DFT results

A beryllium substitutional on vanadium in VN [P-6m2] was studied in RPBE on r2SCAN geometries (remark: not checked against measurements; a structure wasn't relaxed in its final electronic state), where its Be impurity formation energy, referenced to bulk Be and bulk V equals 3.24 eV. An antimony substitutional on silicon in WSi2 [I4/mmm] was studied in optB86b-vdW on r2SCAN geometries (remark: not checked against measurements; may not be converged with the cell's size), where its Sb impurity formation energy, referenced to bulk Sb and bulk Si equals 2.59 eV. Re on Si's site in RuSi [Pm-3m] was studied in r²SCAN (remark: not checked against measurements; may not be converged with the cell's size), where its Re impurity formation energy, referenced to bulk Re and bulk Si equals 3.33 eV. Within optB86b-vdW on r2SCAN geometries, a platinum substitutional on nickel in Ni3Si [Pm-3m] (remark: not checked against measurements) is found to have a Pt impurity formation energy, referenced to bulk Pt and bulk Ni of 0.20 eV. Within optB86b-vdW on r2SCAN geometries, a gold substitutional on palladium in Pd2Si [P-62m] (lowest-energy inequivalent site, rich limits bounded by the elemental phases or spontaneous vacancy formation, competing compounds not considered) (remark: not checked against measurements) is found to have a solution energy of Au under Pd-rich conditions, relative to bulk Au of 0.89 eV and a solution energy of Au under Si-rich conditions, relative to bulk Au of -0.12 eV. Within r²SCAN, an extra Tl atom in porous organosilicate glass (SiCOH) with two methyl groups to three Si (charge +2, Fermi level at mid-gap, mean over cells' lowest sites) (remark: not checked against measurements; the glass is a bond-switching model) is found to have a dissolution energy relative to bulk Tl of 4.66 eV and an E_sol vs. isolated Tl atom of 2.58 eV. Within RPBE on r2SCAN geometries, an indium substitutional on rhodium in AlRh [Pm-3m] (remark: not checked against measurements; may not be converged with the cell's size) is found to have an In impurity formation energy, referenced to bulk In and bulk Rh of 4.36 eV. Within r²SCAN, a tungsten substitutional on zirconium in ZrSi2 [Cmcm] (chemical potentials bounded by the elemental phases or spontaneous vacancy formation, competing compounds not considered) (remark: not checked against measurements) is found to have a solution energy of W under Zr-rich conditions, relative to bulk W of 2.56 eV and a solution energy of W under Si-rich conditions, relative to bulk W of 0.98 eV. cobalt interstitial in amorphous As2Se3 (q = -1 e, Fermi level in mid-gap, arithmetic mean over the global-minimum sites of the cells) was studied in r²SCAN (remark: not checked against measurements; a learned potential made the glass; the guest binds to a flaw of the glass in some cells), where its dissolution energy relative to bulk Co equals -0.19 eV and its E_sol vs. isolated Co atom equals -4.81 eV. Within RPBE on r2SCAN geometries, a hafnium substitutional on tantalum in TaSi2 [P6_222] (chemical potentials bounded by the elemental phases or spontaneous vacancy formation, competing compounds not considered) (remark: not checked against measurements) is found to have a solution energy of Hf under Ta-rich conditions, relative to bulk Hf of -0.06 eV and a solution energy of Hf under Si-rich conditions, relative to bulk Hf of -1.40 eV. Within PBEsol on r2SCAN geometries, Pt on Ni's site in NiSi2 [Fm-3m] (remark: not checked against measurements) is found to have a Pt impurity formation energy, referenced to bulk Pt and bulk Ni of 0.12 eV. Within DD-PBE0 on r2SCAN geometries, an extra Mg atom in amorphous La2Si2O7 (charge 0, mean over cells' lowest sites) (remark: not checked against measurements; a learned potential made the glass; the glass settled further in some cells) is found to have an E_sol vs. isolated Mg atom of -1.85 eV.